marcasite LiO2 (Pnnm) was studied in r2SCANh, where its net magnetic moment equals 0.00 μB per atom.
monoclinic KRhI$_4$ (P2/c, no. 13) was studied in r2SCAN+rVV10, where its net magnetic moment equals 0.00 μB per atom.
Within r2SCAN+rVV10, Rb2MnCl6 (Fm-3m) is found to have a net magnetic moment of 0.00 μB per atom.
monoclinic Ag$_3$Au$_2$In$_5$Se$_{10}$ (Cm, no. 8) was studied in r2SCAN+rVV10, where its net magnetic moment equals 0.00 μB per atom.
TaI5 (P-1) was studied in rev-vdW-DF2, where its net magnetic moment equals 0.00 μB per atom.
Within DFT (r2SCAN), Na3Li3Hg2 (Pn-3m) is found to have a net magnetic moment of 0.00 μB per atom.
perovskite LaRhO$_3$ was studied in r2SCAN+rVV10, where its net magnetic moment equals 0.00 μB per atom.
rhombohedral NaHF$_2$ (R-3m, no. 166) was studied in DFT-PBE, where its net magnetic moment equals 0.00 μB per atom.
tetragonal Na$_2$BaAs$_2$ (I4/mmm, no. 139) was studied in hybrid DFT (HSE06), where its net magnetic moment equals 0.00 μB per atom.
tetragonal U$_9$Si$_2$C$_8$ (I4/mmm, no. 139) was studied in DFT-PBE, where its net magnetic moment equals 0.08 μB per atom.
orthorhombic Fe$_2$ScO$_4$ (Imma, no. 74) was studied in DFT-PBE, where its net magnetic moment equals 0.07 μB per atom.
tetragonal CdThSnBr$_8$ (I-4, no. 82) was studied in optB86b-vdW, where its net magnetic moment equals 0.00 μB per atom.